formula  space group  system  method  remark  result
monoclinic BaCuBSe3  C2/m  at 2 gigapascals  HSE06  -  longest Ba bond length in the first coordination shell 4.146 Å; ΔV/V_0 -6.865 %
Ba2MgIn3  Cm  at 2 GPa  r2SCAN  -  longest Ba bond length in the first coordination shell 4.375 Å; ΔV/V_0 -5.538 %
orthorhombic BaO3  Aea2  at 10 gigapascals  r2SCAN  -  longest Ba bond length in the first coordination shell 2.727 Å; ΔV/V_0 -13.01 %
BaIrF6  R-3m  +1.5% biaxial strain in the (11-20) plane  r2SCAN  doubtful  longest Ba bond length in the first coordination shell 2.913 Å
orthorhombic BaCaMgTe3  Cmcm  (100)-plane biaxial strain: -1.5%  r2SCAN  -  longest Ba bond length in the first coordination shell 3.584 Å; lattice strain perpendicular to the (100) planes 0.931 %
monoclinic Tl2BaSn2Te4  C2/m  -3% uniaxial strain parallel to [010]  r2SCAN  -  longest Ba bond length in the first coordination shell 3.490 Å; mean ε_trans 0.835 %
orthorhombic BaAl2Se2Te2  Cccm  -  r2SCAN  -  longest Ba bond length in the first coordination shell 3.572 Å
orthorhombic Ba5P4  Cmce  -  r2SCAN  -  longest Ba bond length in the first coordination shell 4.021 Å
monoclinic BaAg2TiF8  P2/m  at 4 gigapascals  r2SCAN  -  longest Ba bond length in the first coordination shell 2.724 Å; ΔV/V_0 -8.808 %
monoclinic Ba2HgO2Br2  C2/m  -1.2% uniaxial strain parallel to [001]  r2SCAN  -  longest Ba bond length in the first coordination shell 2.624 Å; mean ε_trans 0.321 %
BaCa3S4  Cmmm  -  r2SCAN  -  longest Ba bond length in the first coordination shell 3.065 Å
Ba2Sr3Pd  Immm  -0.8% biaxial strain in the (001) plane  r2SCAN  -  longest Ba bond length in the first coordination shell 4.834 Å; lattice strain perpendicular to the (001) planes 0.550 %
orthorhombic Ba3Ti2O7  Fmm2  at 5 gigapascals  PBEsol  -  longest Ba bond length in the first coordination shell 2.794 Å; ΔV/V_0 -3.850 %